Simulation summary

We ran rev-vdW-DF2 on an indium-for-tungsten substitution (InW) in WMoSe2Te2 [P-6m2, #187] (on 1 of 4 sublattice sites) (remark: doubtful) and found that its substitution energy E_sub is 1.92 eV. We ran MEAM (force field) on NiCu4 (001) [C2/m, #12] (film thickness 16.3 Å) and found that its E_surf is 1.41 J m-2. We ran rev-vdW-DF2 on Si3H [P-3m1, #164] and found that its E_f is 0.04 eV/atom. When Ta2WMoS8 [P1, #1] is calculated with PBE (remark: doubtful), the density of electronic states g(E) within roughly 0.4 eV on either side of the Fermi level is 0.408 states/eV per atom. When Sc substituting for Nb (site 2 of 2) in NbSiC2 [P3m1] (1 in 8) is calculated with r²SCAN, the density of electronic states g(E) within roughly 0.4 eV on either side of the Fermi level is 0.297 states/eV per atom. When HInO2 (100) [Pmn2_1, #31] (film thickness 10.0 Å) is calculated with PBE, the E_surf is 1.07 J m-2. We ran r²SCAN on In2AlAs2Sb (11-20) [P3m1, #156] (film thickness 8.6 Å) and found that its E_surf is 0.47 J m-2. We ran PBEsol on a nitrogen-for-oxygen substitution (NO) (site 3 of 5) in TaNbO5 [Pm, #6] (with 10% nitrogen) (remark: doubtful: the moment doesn't fit the electron count, so bands are partly filled on this k-mesh) and found that its cell spin magnetic moment is 0.760 μ_B and its highest spin moment of any atom is 0.388 μ_B. When a 2D sheet of BiSbTe3 [P2_1/m, #11] (2L) is calculated with LDA, the ionization potential is 5.06 eV. We ran Buckingham (force field) on the (001) face of rutile (TiO2) (film thickness 4.4 Å) and found that its E_surf is 2.53 J m-2. When TiO2 (rutile, P42/mnm) is measured, the mean surface energy is 2.2 J/m² (calorimetry). We ran PBEsol on Ag2CuSn (100) [Pmn2_1, #31] (film thickness 9.2 Å) and found that its E_surf is 0.81 J m-2. When Pb substituting for Ag in Ta2AgAl5 [P4/mmm] (1 in 4) is calculated with revPBE, the density of electronic states g(E) within roughly 0.4 eV on either side of the Fermi level is 0.385 states/eV per atom.